Calculations on ZrWS₂Te₂ (space group P3m1) (at 4 GPa) with LDA yield a cell volume per atom of 21 A^3/atom.
With WC, we obtain for Ba₂SrMg (space group P4/mmm) a cell volume per atom of 48 A^3/atom.